We ran LAK on r2SCAN geometries on an In atom (bonded to 5 O; 2.60 Å from the defect) at interstitial H (charge -1; as a hydroxyl; nearest metals Ga at 2.5 Å, In at 2.6 Å, Zn at 2.8 Å, In at 3.0 Å and In at 3.1 Å) in low-density a-InGaZnO4 (ρ = 5.24 g/cm³) (remark: such values missed their lab check, which had only other elements; a learned potential made the glass; metals trap two of the electrons, and in HSE06 such forms are almost never as stable as charge +1) and found that its ¹¹⁵In nuclear quadrupole coupling constant (C_Q) is -363 MHz.